Calculated properties

HfAl2CaO6 in Imm2, no. 44 (4 GPa) was studied in DFT (PBE), where its atomic volume equals 10 Å³/atom.